{"compound": "β-molybdenum digermanide", "system": "+3% [001]/[100] shear strain", "method": "hybrid DFT (HSE06)", "density of states within about 0.2 eV of the Fermi energy [states/eV per atom]": 0.078, "elastic strain energy [meV atom⁻¹]": 7.461, "shear stress τ [GPa]": 5.359}
{"compound": "trigonal Cu3Ir4Ge2", "space_group": "P-3m1", "method": "DFT (PBEsol)", "density of states within about 0.2 eV of the Fermi energy [states/eV per atom]": 0.538, "G_VRH [GPa]": 83.61, "isotropic Young's modulus in the Voigt–Reuss–Hill (VRH) scheme [GPa]": 225.6, "C11 [GPa]": 389.6, "C12 [GPa]": 206.2, "C13 [GPa]": 173.0}
{"compound": "Ti3TaIn2", "space_group": "P4/mmm", "system": "at 10 GPa", "method": "r2SCAN+SOC", "density of states within about 0.2 eV of the Fermi energy [states/eV per atom]": 0.591}
{"compound": "cubic Cu6In2N", "space_group": "Fm-3m", "method": "SOGGA", "remark": "doubtful", "density of states within about 0.2 eV of the Fermi energy [states/eV per atom]": 0.484}
{"compound": "rhombohedral TaNbCo3Cu", "space_group": "R3m", "method": "LDA (VWN)", "density of states within about 0.2 eV of the Fermi energy [states/eV per atom]": 1.226}
{"compound": "tetragonal NbW2Mo5", "space_group": "I4/mmm", "method": "WC", "density of states within about 0.2 eV of the Fermi energy [states/eV per atom]": 0.537}
{"compound": "CrB-type vanadium monoboride", "method": "DFT (r2SCAN)", "density of states within about 0.2 eV of the Fermi energy [states/eV per atom]": 0.290, "average band velocity magnitude at EF [10⁵ m/s]": 4.148}
{"compound": "cubic HfRhCo4", "space_group": "F-43m", "method": "DFT (LDA)", "density of states within about 0.2 eV of the Fermi energy [states/eV per atom]": 1.440, "spin polarisation of the electronic states near the Fermi level [%]": -64.71, "maximum local spin moment [μB]": 1.400}
{"compound": "GaSnSb", "space_group": "P-3m1", "system": "+3% uniaxial strain along [1-100], other dimensions held", "method": "DFT (LDA)", "density of states within about 0.2 eV of the Fermi energy [states/eV per atom]": 0.038, "elastic strain energy [meV atom⁻¹]": 7.167, "uniaxial stress (tension positive) [GPa]": 2.478}
{"compound": "tetragonal V5RhAl2", "space_group": "P-4m2", "method": "SOGGA", "density of states within about 0.2 eV of the Fermi energy [states/eV per atom]": 0.763}
{"compound": "rhombohedral Au3Al", "space_group": "R-3m", "method": "HSE12s", "density of states within about 0.2 eV of the Fermi energy [states/eV per atom]": 0.238}
{"compound": "rhombohedral Sc4Zn3Ga", "space_group": "R-3m", "method": "DFT (r2SCAN)", "density of states within about 0.2 eV of the Fermi energy [states/eV per atom]": 0.711}
{"compound": "tetragonal MnPt8", "space_group": "I4/mmm", "method": "HSEsol", "density of states within about 0.2 eV of the Fermi energy [states/eV per atom]": 0.565, "spin polarisation of the electronic states near the Fermi level [%]": 6.68, "maximum local spin moment [μB]": 4.278}
{"compound": "trigonal In2GaAlSb4", "space_group": "P3m1", "method": "DFT (r2SCAN)", "density of states within about 0.2 eV of the Fermi energy [states/eV per atom]": 0.022}
{"compound": "monoclinic Ti2NbC", "space_group": "C2/m", "method": "optB88-vdW", "density of states within about 0.2 eV of the Fermi energy [states/eV per atom]": 0.884, "average band velocity magnitude at EF [10⁵ m/s]": 2.978}
{"compound": "orthorhombic Pd2B", "space_group": "Pnnm", "system": "+2% strain along [001], no Poisson relaxation", "method": "hybrid DFT (HSE06)", "density of states within about 0.2 eV of the Fermi energy [states/eV per atom]": 0.220, "elastic strain energy [meV atom⁻¹]": 3.956, "uniaxial stress (tension positive) [GPa]": 4.810}
{"compound": "trigonal GeSiC", "space_group": "P3m1", "system": "-3% strain along [0001], no Poisson relaxation", "method": "hybrid DFT (HSE06)", "density of states within about 0.2 eV of the Fermi energy [states/eV per atom]": 0.136, "elastic strain energy [meV atom⁻¹]": 14.34, "uniaxial stress (tension positive) [GPa]": -11.15}
{"compound": "hexagonal YHfCu4Al2", "space_group": "P-6m2", "method": "DFT (r2SCAN)", "density of states within about 0.2 eV of the Fermi energy [states/eV per atom]": 0.313}
{"compound": "AgNi7", "space_group": "P4/mmm", "system": "on the lattice of AgCu7", "method": "r2SCAN+rVV10", "density of states within about 0.2 eV of the Fermi energy [states/eV per atom]": 1.210, "spin polarisation of the electronic states near the Fermi level [%]": -74.36, "maximum local spin moment [μB]": 0.832}
{"compound": "trigonal V6N", "space_group": "P-31m", "system": "with the lattice vectors of Ti6N", "method": "hybrid DFT (HSE06)", "density of states within about 0.2 eV of the Fermi energy [states/eV per atom]": 0.909}
{"compound": "cubic Mo3Pb", "space_group": "Pm-3n", "method": "DFT (r2SCAN)", "density of states within about 0.2 eV of the Fermi energy [states/eV per atom]": 0.612, "G_VRH [GPa]": 91.54, "isotropic Young's modulus in the Voigt–Reuss–Hill (VRH) scheme [GPa]": 241.0, "C11 [GPa]": 376.5, "C12 [GPa]": 139.9, "C44 [GPa]": 77.04}
{"compound": "YTi2Rh3", "space_group": "P4/mmm", "method": "SCAN", "remark": "doubtful", "density of states within about 0.2 eV of the Fermi energy [states/eV per atom]": 0.556}
{"compound": "cubic MgHfPtZn", "space_group": "F-43m", "system": "(001)-plane biaxial strain: +1.5%", "method": "optB86b-vdW", "density of states within about 0.2 eV of the Fermi energy [states/eV per atom]": 0.464, "average band velocity magnitude at EF [10⁵ m/s]": 4.287, "elastic strain energy [meV atom⁻¹]": 2.434, "mean in-plane stress σ∥ (positive = tensile) [GPa]": 1.663}
{"compound": "tetragonal La2TiNbGe2", "space_group": "P-4m2", "method": "r2SCAN+D3(BJ)+SOC", "density of states within about 0.2 eV of the Fermi energy [states/eV per atom]": 0.888}